Crystal; Case; Method; Remark; Result
amorphous HfO₂ bearing 6.7 fluorine atoms per square nanometer; reaction aniline → NHPh* + H* (by N-H scission), 1.19 nm² periodic slab model; optB88-vdW//r²SCAN+rVV10; "r2SCAN+rVV10 missed its lab check on barriers; one patch of a glass that a learned potential made; the slab has a lower form"; saddle-point energy relative to the isolated reactants -0.24 eV
bare TiN(100); "reaction Ru(chd)(CO)3 → Ru(chd)(CO)2* + CO* (Ru(chd)(CO)3 = tricarbonyl(1,3-cyclohexadiene)ruthenium) at a full inhibitor layer of acetic acid (bound by AcOH → C2H3O2* + ½ H2; 5.6 per nm²), 1.78 nm² cell"; r²SCAN+rVV10; "not checked against measurements; from a constrained structure, not a true saddle"; "saddle-point energy relative to the isolated reactants 3.16 eV; shift of the transition-state energy by the inhibitor, inhibited less uninhibited surface, each at its best site 4.09 eV"
a-TiO₂ (4.1 OH/nm²); "reaction HfCl4 → HfCl4* (between the inhibitors) at a full inhibitor layer of 3-hexyne (bound by hexyne + H* → C6H11*; 2.7 per nm²), 1.46 nm² periodic slab model"; HSE06-D3(BJ)//r²SCAN+rVV10; "not checked against measurements; a lower path may exist; one patch of a glass that a learned potential made; the top may be a constrained point on the way into the layer"; "saddle-point energy relative to the isolated reactants -0.27 eV; transition-state energy relative to the adsorbed state 1.84 eV"
a-Si₃N₄ slab terminated by NH₂ (4.3 nm⁻²) and NH (4.3 nm⁻²); "reaction N-H* + MoO2Cl2 → N-MoO2Cl* + HCl at a full inhibitor layer of benzenethiol (bound by PhSH + NH2* → C6H5S* + NH3; 3.4 per nm²), less one molecule per cell,, 1.16 nm² periodic slab model"; rev-vdW-DF2//r²SCAN+rVV10; "not checked against measurements; its edge-sharing tetrahedra may be unusually reactive; one patch of a glass that a learned potential made; the slab has a lower form"; "saddle-point energy relative to the isolated reactants 0.41 eV; transition-state energy relative to the adsorbed state 1.27 eV"